DFT results

1. (1 0 0) Y2Al3Si2 surface (space group C2/m), 19.8 Å film: HISS density of states N(E) averaged over approximately E_F ± 0.2 eV 0.337 states/eV per atom